Calculated properties

SrAu5Zn, (100) film, about 11 Å thick, with Ag for the outermost Au; DFT (PBEsol); vacuum work function: 4.17 eV